model Ru native oxide: disordered RuO2 overlayer on Ru(0001), 3.8 OH per nm², reaction Ru(EtCp)2 → C14H17Ru* + H* (by C-H scission; Ru(EtCp)2 = bis(ethylcyclopentadienyl)ruthenium) at a full inhibitor layer of (dimethylamino)trimethylsilane (bound by SiMe3(NMe2) + H* → SiC3H9* + C2H7N; 2.5 per nm²), 1.57 nm² cell, gas at 10 Pa; transition-state theory on optB88-vdW//r2SCAN+rVV10 (remark: not checked against measurements; a product has no bond to the surface, and might desorb; from a constrained structure, not a true saddle; its electronic state is in doubt; one patch of a glass that a learned potential made; the product can fall back, so it assumes a further step that takes 1 s; with estimated vibrations); log10 of the site-normalized net reaction rate in s⁻¹ at 150 °C, with competing channels neglected -31.5; log10 of the site-normalized net reaction rate in s⁻¹ at 250 °C, with competing channels neglected -28.4; log10 of the site-normalized net reaction rate in s⁻¹ at 350 °C, with competing channels neglected -26.3
AlN(0001), with NH2 on three in four of the top Al atoms and NH3 on the rest, carrying the product of Ru(tmm)(CO)3 → Ru(tmm)(CO)2* + CO, reaction Ru(tmm)(CO)2* + H2 → Ru(tmm)(CO)(H2)* + CO, 1.00 nm² cell, gas at 10 Pa; transition-state theory on ωB97M-V//r2SCAN+rVV10 (remark: not checked against measurements; the adsorbed and transition states count from slightly different forms of the surface; the polar slab has an unscreened field; the precursor's own reaction is doubtful; the reference surface relaxed to a lower form; with estimated vibrations); log10 of the site-normalized net reaction rate in s⁻¹ at 150 °C, with competing channels neglected -22.4; log10 of the site-normalized net reaction rate in s⁻¹ at 250 °C, with competing channels neglected -17.4; log10 of the site-normalized net reaction rate in s⁻¹ at 350 °C, with competing channels neglected -14.0; log10 of the site-normalized net reaction rate in s⁻¹ at 450 °C, with competing channels neglected -11.5